DFT results

Crystal  Symmetry  System  Functional  Remark  Result  measured
GeBi4Se7  P-3m1  Pb substituting for Bi (site 2 of 2), 1 in 12  HSE06  doubtful: it includes the strain energy of another functional's geometry  substitution energy 0.55 eV  -
Nb3Si2  P4/mbm  Ag incorporated on the Si sublattice, 1 in 12  WC  doubtful: it includes the strain energy of another functional's geometry  substitution energy 2.30 eV  -
copper indium sulfide(1 0 0)  Pnma  12.8 Å film  PBEsol  -  surface energy 0.42 J/m2  -
scheelite-type yttrium orthovanadate  -  Pt incorporated on the vanadium sublattice, 1 in 4  DD-r2SCANH  doubtful  theoretical widest gap near the Fermi level 1.887 eV  undoped YVO4 (I41/amd): band gap 3.8 eV
Ni2Y5Te  Fmmm  I incorporated on the Te sublattice, 1 in 4  vdW-DF-cx  -  density of states within about 0.4 eV of the Fermi level 1.013 states/eV per atom  -
Zr4TeSe3  Pmm2  -  PBEsol  -  bulk modulus 122 GPa  -
Zr4AuAs  P4/mcc  -  LDA  -  density of states within about 0.4 eV of the Fermi level 0.835 states/eV per atom  -
GaZn3Au4Ba2  P-4m2  neutral Au on the Zn site (5-fold site), 30-atom cell  r2SCAN+SOC  -  density of states within about 0.4 eV of the Fermi level 0.422 states/eV per atom  -